Computed values

PET-OMAD-S (machine-learned potential) gives N<sub>6</sub>Ta<sub>5</sub>W (Pmm2, #25) a shear modulus (VRH average) of 198.3 GPa, an isotropic Young's modulus in the Voigt–Reuss–Hill (VRH) scheme of 494.5 GPa, a ν<sub>H</sub> of 0.247, a polycrystalline P-wave velocity of 6.193 km/s, a S-wave velocity of the polycrystalline material of 3.589 km/s and an elastic Debye temperature θ<sub>D</sub> of 540.8 K.

PET-OMat-S (machine-learned potential) predicts that Co<sub>4</sub>NiPd<sub>3</sub> (Amm2, #38) has a shear modulus (VRH average) of 72.28 GPa and an isotropic Young's modulus in the Voigt–Reuss–Hill (VRH) scheme of 190.7 GPa.

GGA-PBE gives Cu2ScGaO4 (P-3m1) a shear modulus (VRH average) of 49.91 GPa, an isotropic Young's modulus in the Voigt–Reuss–Hill (VRH) scheme of 133.5 GPa, a second-order elastic constant C<sub>11</sub> of 201.0 GPa, a second-order elastic constant C<sub>12</sub> of 73.04 GPa and a second-order elastic constant C<sub>13</sub> of 88.97 GPa.

PET-OMat-S (machine-learned potential) gives Al<sub>3</sub>NRh (Pm-3m, #221) (with the lattice vectors of Fe<sub>3</sub>RhN) a shear modulus (VRH average) of 68.25 GPa, an isotropic Young's modulus in the Voigt–Reuss–Hill (VRH) scheme of 187.2 GPa, a second-order elastic constant C<sub>11</sub> of 312.2 GPa, a second-order elastic constant C<sub>12</sub> of 208.6 GPa, a second-order elastic constant C<sub>44</sub> of 82.05 GPa and a ν<sub>H</sub> of 0.372.

GFN1-xTB (tight binding) gives N<sub>8</sub>Si<sub>5</sub>Ti (F-43m, #216) a shear modulus (VRH average) of 135.7 GPa, an isotropic Young's modulus in the Voigt–Reuss–Hill (VRH) scheme of 336.4 GPa, a second-order elastic constant C<sub>11</sub> of 378.8 GPa, a second-order elastic constant C<sub>12</sub> of 134.0 GPa and a second-order elastic constant C<sub>44</sub> of 145.3 GPa.

r²SCAN gives AlO<sub>4</sub>P (I-4, #82) a shear modulus (VRH average) of 23.02 GPa, an isotropic Young's modulus in the Voigt–Reuss–Hill (VRH) scheme of 50.73 GPa, a second-order elastic constant C<sub>11</sub> of 68.72 GPa, a second-order elastic constant C<sub>12</sub> of -28.41 GPa and a second-order elastic constant C<sub>13</sub> of 14.65 GPa. When AlO4P (berlinite, P3121) is measured, the shear modulus is 33 GPa (single crystal, 298 K, isotropic average).

GFN1-xTB (tight binding) gives B1 AgCl a shear modulus (VRH average) of 8.88 GPa, an isotropic Young's modulus in the Voigt–Reuss–Hill (VRH) scheme of 25.44 GPa, a second-order elastic constant C<sub>11</sub> of 105.2 GPa, a second-order elastic constant C<sub>12</sub> of 42.25 GPa and a second-order elastic constant C<sub>44</sub> of 2.36 GPa. In the lab, it shows a shear modulus of 8.1 GPa (rock salt, 300 K, Hill average of single-crystal constants, ultrasonic pulse), a Young's modulus of 19.99 GPa (single crystal), a C11 of 60.1 GPa (NaCl type, single crystal, 298 K), a C12 of 36.2 GPa (single crystal, 293 K, ultrasonic) and a C44 of 6.2 GPa (295 K).

SevenNet-0 (machine-learned potential) predicts that Ag<sub>4</sub>NaP<sub>2</sub> (R-3m, #166) has a shear modulus (VRH average) of 11.15 GPa, an isotropic Young's modulus in the Voigt–Reuss–Hill (VRH) scheme of 31.20 GPa, a second-order elastic constant C<sub>11</sub> of 95.98 GPa, a second-order elastic constant C<sub>12</sub> of 80.82 GPa, a second-order elastic constant C<sub>13</sub> of 33.40 GPa and a second-order elastic constant C<sub>33</sub> of 46.05 GPa.